{"compound": "CoRu₂", "space_group": "Fm3̄m", "system": "at the lattice parameters of CoCu₂", "method": "r2SCAN meta-GGA", "net magnetization [μ_B/atom]": 0.66}